DFT results

At the PBEsol level, TiCo2Be (Fm-3m) shows a lattice parameter along the a axis of 5.515 Å, a D_calc of 6.919 g/cm3, an average distance from each atom to its closest neighbor of 2.388 Å, a smallest first-neighbour distance of cobalt of 2.388 Å and a longest Co–neighbour distance in the first coordination sphere of 2.388 Å.
At the PBEsol level, Pb3Ti2SnO9 (P4mm) shows a lattice parameter along the a axis of 3.942 Å, a c lattice constant of 12.44 Å, a D_calc of 8.419 g/cm3, an average distance from each atom to its closest neighbor of 2.049 Å, a smallest first-neighbour distance of tin of 1.990 Å and a longest Sn–neighbour distance in the first coordination sphere of 2.023 Å.
At the LDA level, a sheet of MgSn2O3 (+2% uniaxial strain along a shortest lattice vector) shows a lattice parameter along the a axis of 5.496 Å, a length of lattice vector b of 16.09 Å, an average distance from each atom to its closest neighbor of 2.044 Å, a distance between the outermost atomic planes of 2.341 Å, a smallest first-neighbour distance of oxygen of 1.964 Å and a longest O–neighbour distance in the first coordination sphere of 2.241 Å.
At the PBE level, Al4TiC4 (P-3m1) (+2% uniaxial strain along [1-100]) shows a lattice parameter along the a axis of 3.338 Å, a c lattice constant of 21.54 Å, a D_calc of 3.302 g/cm3, an average distance from each atom to its closest neighbor of 2.020 Å, a smallest first-neighbour distance of aluminum of 1.930 Å and a longest Al–neighbour distance in the first coordination sphere of 2.198 Å.
In the lab, MgO (periclase, Fm-3m) shows a density of 3.56 g/cm³ (synthetic). According to PBEsol, MgO (P42/mnm) has a lattice parameter along the a axis of 5.506 Å, a c lattice constant of 3.275 Å, a D_calc of 2.697 g/cm3, an average distance from each atom to its closest neighbor of 1.954 Å and a minimum Mg–neighbor distance d_min of 1.954 Å.
According to PBEsol, SnGeTe2 (P2/m) (P2/m order) has a lattice parameter along the a axis of 7.530 Å, a length of lattice vector b of 4.286 Å, a c lattice constant of 10.55 Å, a D_calc of 6.530 g/cm3, an average distance from each atom to its closest neighbor of 3.012 Å and a lattice angle β of the conventional cell of 90.17 degrees.
At the PBEsol level, Zr4TiN5 (R-3m) (-0.5% biaxial strain in the (0001) plane) shows a lattice parameter along the a axis of 3.163 Å, a c lattice constant of 38.96 Å, a D_calc of 7.125 g/cm3, an average distance from each atom to its closest neighbor of 2.231 Å, a smallest first-neighbour distance of zirconium of 2.253 Å and a longest Zr–neighbour distance in the first coordination sphere of 2.268 Å.
At the PBEsol level, a two-dimensional crystal of PdNb2S6 shows a lattice parameter along the a axis of 3.230 Å, a length of lattice vector b of 17.95 Å, an average distance from each atom to its closest neighbor of 2.389 Å, a distance between the outermost atomic planes of 3.650 Å, a smallest first-neighbour distance of sulfur of 2.323 Å and a longest S–neighbour distance in the first coordination sphere of 2.585 Å.
In the lab, MnGe (P213) shows a = 4.795 Å (B20 (FeSi type), X-ray powder diffraction). According to PBE, B20 MnGe has a lattice parameter along the a axis of 4.759 Å, a D_calc of 7.863 g/cm3 and an average distance from each atom to its closest neighbor of 2.421 Å.
According to PBE, TaNbS8 (P422) has a lattice parameter along the a axis of 5.554 Å, a c lattice constant of 6.196 Å, a D_calc of 4.608 g/cm3 and an average distance from each atom to its closest neighbor of 2.273 Å.
According to PBE+D3(BJ), WMoO4 (P-6m2) (+1% uniaxial strain along [1-100]) has a lattice parameter along the a axis of 2.835 Å, a c lattice constant of 9.991 Å, a D_calc of 8.262 g/cm3, an average distance from each atom to its closest neighbor of 2.038 Å, a smallest first-neighbour distance of oxygen of 2.033 Å and a longest O–neighbour distance in the first coordination sphere of 2.053 Å.
At the PBEsol level, Co4GeSi (P-6m2) shows a lattice parameter along the a axis of 3.898 Å, a c lattice constant of 4.883 Å, a D_calc of 8.695 g/cm3 and an average distance from each atom to its closest neighbor of 2.300 Å.
In the lab, Cu2ZnSnS4 (I-4) shows a = 5.427, c = 10.848 Å (kesterite, X-ray diffraction) and a density of 4.56 g/cm³ (kesterite). At the PBE level, Cu2ZnSnS4 (I-4) shows a lattice parameter along the a axis of 5.472 Å, a c lattice constant of 10.94 Å, a D_calc of 4.455 g/cm3 and an average distance from each atom to its closest neighbor of 2.345 Å.
In the lab, Pt3Fe (isoferroplatinum, Pm-3m) shows a density of 18.42 g/cm³ (calculated from X-ray cell). According to PBE, Pt3Fe (P4/mmm) has a lattice parameter along the a axis of 3.921 Å, a c lattice constant of 3.878 Å, a D_calc of 17.85 g/cm3 and an average distance from each atom to its closest neighbor of 2.758 Å.
Experiment gives CdI2 (hexagonal) a density of 5.64 g/cm³ (298 K). At the rVV10 level, CdI2 (R-3m) shows a lattice parameter along the a axis of 4.311 Å, a c lattice constant of 40.88 Å, a D_calc of 5.547 g/cm3, an average distance from each atom to its closest neighbor of 3.043 Å and a minimum Cd–neighbor distance d_min of 3.043 Å.
At the PBEsol level, Na2PF (P3) shows a lattice parameter along the a axis of 6.547 Å, a c lattice constant of 6.022 Å, a D_calc of 2.138 g/cm3, an average distance from each atom to its closest neighbor of 2.184 Å, a smallest first-neighbour distance of phosphorus of 1.900 Å and a longest P–neighbour distance in the first coordination sphere of 2.078 Å.